Simulation summary

## TiAgB (space group P-3m1)
LDA results
remark: doubtful: it includes the strain energy of another functional's geometry
E_form: -0.5 eV/atom

## orthorhombic Hf3Ir2PdGaAl2 (space group No. 38)
GGA-PBEsol results
E_form: -0.9 eV/atom

## tetragonal CuSn5Sb4 (space group No. 139)
GGA-PBEsol results
E_form: 0.1 eV/atom

## tetragonal Hf3VRh4 (space group No. 139)
PET-OMat-S (machine-learned potential) results
E_form: -0.7 eV/atom

## tetragonal ScPb2TaO6 (space group No. 124)
optB88-vdW results
remark: doubtful: it includes the strain energy of another functional's geometry
E_form: -2.7 eV/atom

## Fe4IrCoSi2 (space group P-4m2)
r²SCAN results
E_form: -0.3 eV/atom

## Fe3CoPtNi (space group P4mm)
GGA-PBEsol results
E_form: 0.0 eV/atom

## tetragonal Ti8PdAuZn2 (space group No. 139)
r2SCAN+rVV10 results
E_form: -0.3 eV/atom

## CsMnF6 (space group R-3m)
GGA-PBEsol results
E_form: -2.4 eV/atom

## monoclinic Ge2H12Ga2N2 (space group No. 14)
vdW-DF3-opt1 results
remark: doubtful: it includes the strain energy of another functional's geometry
E_form: -0.1 eV/atom

## orthorhombic InGaP2 (space group No. 25)
PBEsol+D3 results
E_form: 0.1 eV/atom

## rhombohedral RuPtGe2Si2 (space group No. 166)
WC results
remark: doubtful: it includes the strain energy of another functional's geometry
E_form: -0.3 eV/atom

## monoclinic Ge4SSe2Te (space group No. 10)
LAK results
remark: doubtful: it includes the strain energy of another functional's geometry
E_form: 0.1 eV/atom

## monoclinic Ca2Fe2N3 (space group No. 12)
r²SCAN results
remark: doubtful
E_form: -0.5 eV/atom

## hexagonal ZrMnGe (space group No. 189)
PET-OMat-S (machine-learned potential) results
E_form: -0.6 eV/atom

## tetragonal La2Ir4GaSi3 (space group No. 115)
r²SCAN results
E_form: -1.0 eV/atom

## orthorhombic lanthanum orthotantalate (LaTaO4) (space group No. 36)
GGA-PBEsol results
E_form: -3.3 eV/atom

## La2YIn3Se6 (space group C2/m)
r²SCAN results
E_form: -1.5 eV/atom

## rhombohedral GeSi8C (space group No. 160)
r²SCAN results
E_form: 0.2 eV/atom

## trigonal Nb3Co8Zn (space group No. 156)
PET-OMat-S (machine-learned potential) results
E_form: -0.1 eV/atom

## hexagonal Pt2In (space group No. 194)
r²SCAN results
E_form: -0.4 eV/atom

## Cd4SnSiO8 (space group P3m1)
SevenNet-l3i5+D3(BJ) (machine-learned potential) results
E_form: -1.5 eV/atom

## trigonal Ge5S4Se6 (space group No. 156)
r2SCAN+D3(BJ) results
E_form: -0.2 eV/atom

## Ba2Mg4PbSn3 (space group P-4m2)
r²SCAN results
E_form: -0.6 eV/atom

## orthorhombic WMoSe4 (space group No. 35)
SCAN+rVV10 results
E_form: -0.6 eV/atom

## hexagonal hafnium(IV) telluride (HfTe2) (space group No. 194)
r2SCAN+D3(BJ) results
E_form: -0.8 eV/atom

## hexagonal InCuAl2O4 (space group No. 187)
r²SCAN results
E_form: -2.4 eV/atom

## rhombohedral La2Ir (space group No. 166)
GGA-PBEsol results
E_form: -0.5 eV/atom

## monoclinic CsRbCu4Cl4I2 (space group No. 6)
PET-MAD-S 1.6 (machine-learned potential) results
E_form: -1.1 eV/atom

## Ca3Au2AgTl3 (space group P-62m)
GGA-PBEsol results
E_form: -0.5 eV/atom

## PtPd2Ge4 (space group R-3m)
LDA results
remark: doubtful: it includes the strain energy of another functional's geometry
E_form: -0.4 eV/atom

## tetragonal Mg2Pt9Ni (space group No. 123)
TM results
E_form: -0.4 eV/atom